Computed values

We ran G0W0@ωB97X-D3(BJ)//ωB97X-D3(BJ) on gaseous SiMe3(dmp) (name: (3-dimethylaminopropyl)trimethylsilane) (remark: not checked against measurements) and found that its binding energy of occupied level 23 (counted from the highest, with levels of like energy grouped) is 28.4 eV.